At the RPBE//r2SCAN+rVV10 level, the reaction N(g) → N(surface) on clean Rh(111) surface after uptake of 16.1 N atoms/nm² (0.75 nm² surface cell) (remark: r2SCAN+rVV10 missed its lab check; a rebuilt layer, which a real surface needn't reach; r2SCAN+rVV10's magnetism here may be an artefact) shows an avg. reaction energy, zero to current coverage of -4.14 eV.
At the r2SCAN+rVV10 level, the reaction 1/2 O2(g) → O(surface) on rearranged form of bare C54-TiSi2(001), after adsorbing 23.0 O per nm² (1.57 nm² surface cell) (remark: not checked against measurements; a rebuilt layer, which a real surface needn't reach) shows an avg. reaction energy, zero to current coverage of -4.36 eV and an interval-averaged reaction energy (coverage from 15.3/nm² to the current coverage) of -4.46 eV.
According to RPBE//r2SCAN+rVV10, the reaction H2O(g) → O(surface) + H2(g) on 3.1 O per nm² adsorbed on Ge(100)-(2×1) with both atoms of every dimer singly capped by Cl (1.28 nm² surface cell) (remark: r2SCAN+rVV10 missed its lab check on metals; a rebuilt layer, which a real surface needn't reach) has an avg. reaction energy, zero to current coverage of 0.56 eV.
At the HSE06//r2SCAN+rVV10 level, the reaction H(surface) + 1/2 I2(g) → I(surface) + 1/2 H2(g) on I-substituted H/4H-SiC(000-1) (one H atop each outermost C, 9.2 H per nm² replaced) (0.98 nm² surface cell) (remark: r2SCAN+rVV10 missed its lab check on metals; on the hexagonally stacked one of this polytype's two terraces; this coverage is unstable against its neighbours, or a lower structure was missed) shows an avg. reaction energy, zero to current coverage of 1.97 eV.
According to HSE06//r2SCAN+rVV10, the reaction HCl(g) → HCl(surface, split or whole) on initially clean GaAs(110) with 6.7 adsorbed HCl molecules per nm² (1.35 nm² surface cell) (remark: r2SCAN+rVV10 missed its lab check on metals; a rebuilt layer, which a real surface needn't reach) has an avg. reaction energy, zero to current coverage of -0.85 eV and an interval-averaged reaction energy (coverage from 4.4/nm² to the current coverage) of -0.09 eV.
At the HSE06//r2SCAN+rVV10 level, the reaction HBr(g) → HBr(surface, split or whole) on fully dehydroxylated, siloxane-bridged α-quartz SiO2(0001) following uptake of 2.8 HBr/nm² on the clean surface (1.44 nm² surface cell) (remark: not checked against measurements; a rebuilt layer, which a real surface needn't reach) shows an avg. reaction energy, zero to current coverage of -0.53 eV and an interval-averaged reaction energy (coverage from 1.4/nm² to the current coverage) of -0.43 eV.
At the rev-vdW-DF2//r2SCAN+rVV10 level, the reaction 1/2 N2(g) → N(surface) on initially clean InP(110) after adsorption of 4.1 N atoms per nm² (1.47 nm² surface cell) (remark: r2SCAN+rVV10 missed its lab check on metals; a rebuilt layer, which a real surface needn't reach) shows an avg. reaction energy, zero to current coverage of 0.11 eV and an interval-averaged reaction energy (coverage from 2.7/nm² to the current coverage) of 0.11 eV.
At the RPBE//r2SCAN+rVV10 level, the reaction H2O(g) → O(surface) + H2(g) on initially clean ZrN(100) after adsorption of 4.8 O atoms per nm² (0.84 nm² surface cell) (remark: not checked against measurements; a rebuilt layer, which a real surface needn't reach) shows an avg. reaction energy, zero to current coverage of -1.38 eV.
At the HSE06//r2SCAN+rVV10 level, the reaction O(surface) + H2S(g) → S(surface) + H2O(g) on initially bare α-MoO3(010), after replacing 7.0 O per nm² by S (1.29 nm² cell) (remark: not checked against measurements; the slab may be too thin) shows an avg. reaction energy, zero to current coverage of -0.05 eV and an interval-averaged reaction energy (coverage from 5.4/nm² to the current coverage) of -0.04 eV.
According to r2SCAN+rVV10, the reaction HBr(g) → HBr(surface, split or whole) on β-Si3N4(10-10) with 4.5 HBr/nm² adsorbed on the bare surface (1.32 nm² surface cell) (remark: not checked against measurements; a rebuilt layer, which a real surface needn't reach) has an avg. reaction energy, zero to current coverage of -3.67 eV and an interval-averaged reaction energy (coverage from 3.0/nm² to the current coverage) of -2.57 eV.
At the RPBE//r2SCAN+rVV10 level, the reaction O(surface) + H2S(g) → S(surface) + H2O(g) on rearranged form of bare monoclinic ZrO2(001), after replacing 5.6 O per nm² by S (1.07 nm² cell) (remark: not checked against measurements; a rebuilt layer, which a real surface needn't reach) shows an avg. reaction energy, zero to current coverage of 0.14 eV and an interval-averaged reaction energy (coverage from 2.8/nm² to the current coverage) of 0.33 eV.
According to rev-vdW-DF2//r2SCAN+rVV10, the reaction O(surface) + H2S(g) → S(surface) + H2O(g) on initially bare amorphous Al2O3, after replacing 14.4 O per nm² by S (1.11 nm² cell) (remark: not checked against measurements; a rebuilt layer, which a real surface needn't reach; one patch of a glass that a learned potential made; the slab may be too thin) has an avg. reaction energy, zero to current coverage of 0.75 eV and an interval-averaged reaction energy (coverage from 9.9/nm² to the current coverage) of 0.98 eV.
According to rev-vdW-DF2//r2SCAN+rVV10, the reaction 1/2 Cl2(g) → Cl(surface) on initially clean GaN(10-10) after adsorption of 2.0 Cl atoms per nm² (0.99 nm² surface cell) (remark: not checked against measurements) has an avg. reaction energy, zero to current coverage of -1.36 eV.
According to r2SCAN+rVV10, the reaction H2O(g) → O(surface) + H2(g) on clean Au(111) surface after uptake of 10.3 O atoms/nm² (0.87 nm² surface cell) (remark: this method missed its lab check; a rebuilt layer, which a real surface needn't reach) has an avg. reaction energy, zero to current coverage of 2.31 eV.
At the RPBE//r2SCAN+rVV10 level, the reaction N(surface) + 3 HF(g) → 3 F(surface) + NH3(g) on F-substituted (4.3 N per nm², 3 F per N removed) AlN(10-10) with one F atop each top Al and one H atop each top N (0.93 nm² surface cell) (remark: not checked against measurements; a rebuilt layer, which a real surface needn't reach) shows an avg. reaction energy, zero to current coverage of -2.45 eV.
According to r2SCAN+rVV10, the reaction NH3(g) → N(surface) + 3/2 H2(g) on (010)-oriented NiSi (Pnma axes, b shortest) with 7.1 nitrogen atoms per square nanometer adsorbed on its previously bare surface (1.13 nm² surface cell) (remark: not checked against measurements; a rebuilt layer, which a real surface needn't reach; the starting surface has a lower form) has an avg. reaction energy, zero to current coverage of -0.21 eV.